Calculated properties

We ran r²SCAN+rVV10 with HSE06 band edges on Pm-3m BaSnO3(100) on Pm-3m SrZrO3(100) and found that its valence offset (film less substrate) is -0.547 eV and its conduction offset (film less substrate) is -2.81 eV.

We ran r²SCAN+rVV10 on the cubic KF(100)/tetragonal Bi2O2Se(101) interface and found that its work of separation is 0.410 J/m², its shortest distance across is 2.55 Å and its interface dipole is -0.817 eV.

When the cubic Ca3PN(110)/tetragonal Ca4P2O(001) heterojunction is calculated with r²SCAN+rVV10 with HSE06 band edges, the valence offset (film less substrate) is 0.708 eV and the conduction offset (film less substrate) is 0.291 eV.

We ran r²SCAN on the (100) surface of Na7CuTa4Sb4O24 (space group P-4) (remark: may be polar) and found that its surface energy is 1.26 J/m2.